Computed values

According to r²SCAN, an In atom (bonded to 5 O; 2.64 Å from the defect) at interstitial H (charge -1; as a hydroxyl; nearest metals In at 2.5 Å, In at 2.6 Å, In at 2.8 Å, Zn at 2.8 Å and Ga at 3.0 Å) in amorphous 1:1:2 indium-gallium-zinc oxide (remark: not checked against measurements; a learned potential made the glass; metals trap two of the electrons, and in HSE06 such forms are almost never as stable as charge +1; includes a lasting rearrangement of the glass; without the cell's charged background, about 0.2 eV higher per unit of positive charge; with the core hole its sign may differ) has an initial-state indium 1s core-electron binding energy minus its mean value in the film without defects of 0.02 eV and an initial-state In 1s core-level binding energy shift relative to the same atom in the defect-free structure of 0.35 eV.
At the PBE0-D3(BJ) level, the gas-phase reaction AlH2Et → AlHEt + H shows a d(Al-H) to the leaving ligand in the reactant of 1.591 Å, a total bond order to the leaving ligand (Wiberg-Mayer analysis) of 0.92, a relaxed force constant of the bond that breaks of 205 N/m, a total Bader charge of the departing ligand in the reactant complex of -0.74 e and a non-ZPE-corrected dissociation energy to fragments in their unrelaxed geometries of 348 kJ/mol.
According to LAK on r2SCAN geometries, an In atom (bonded to 6 O at 2.09 to 2.47 Å) in amorphous indium gallium oxide with an atomic In:Ga ratio of 2:1 (defect-free, quenched sample 1) (remark: such values missed their lab check, which had only other elements; a learned potential made the glass) has a ¹¹⁵In quadrupolar coupling constant C_Q of -241 MHz.
At the ωB97M-V//ωB97X-D3(BJ) level, gaseous ZnCl2(NMe3) (name: dichloro(trimethylamine)zinc) shows a negative of the cation's reorganisation energy from the neutral geometry (cation fragments into a loose complex) of -1.59 eV.
According to HSE06, Mo-Te vacancy pair on neighboring sites in free-standing single-layer 2H-MoTe2 (remark: may be a broken-symmetry spin state; such sites, shapes and spins missed their lab check) has a total spin magnetisation (q = +1) of 1 Bohr magnetons, a total spin magnetisation (q = 0) of 0.0 Bohr magnetons, a total spin magnetisation (q = -1) of 1 Bohr magnetons and a total spin magnetisation (q = -2) of 0.0 Bohr magnetons.
According to rev-vdW-DF2, adsorbed Ta[N(CH3)2]3 on the silicon-terminated (10-12) surface of TaSi2 has a Bader charge on the adsorbate (net) of -0.37 e, an adsorbate-induced work function change, one adsorbate per 2.04 nm² of -0.95 eV and a harmonic ν_max of the adsorbate of 3026 cm^-1.
According to r2SCAN+rVV10//rev-vdW-DF2, the reaction Co(iPr-amd)2* → Co(CH3CH(CH2)NC(CH3)NCH(CH3)CH3)(iPr-amd)* + H* on Co(0001) (iPr-amd: N,N'-diisopropylacetamidinate) (remark: the same calculation in rev-vdW-DF2 missed its lab check; its magnetic state may differ from rev-vdW-DF2's; may be bound too weakly, as this method favours another spin) has an Ea from the adsorbed reactant of 1.16 eV and an Ea,app (from the gas-phase reactant) of -1.95 eV.
At the LAK on r2SCAN geometries level, an O atom (bonded to 1 In, 1 Ga and 1 Zn; 2.91 Å from the defect) at interstitial H (charge -1; as H on metal; nearest metals Zn at 1.6 Å, Zn at 1.7 Å, Zn at 2.9 Å, Zn at 3.1 Å and In at 3.3 Å) in amorphous InGaZnO4 of low density (5.53 g/cm³) (remark: such values missed their lab check; a learned potential made the glass; usually not the lowest form at this charge) shows a ¹⁷O quadrupolar coupling constant C_Q of 3.81 MHz.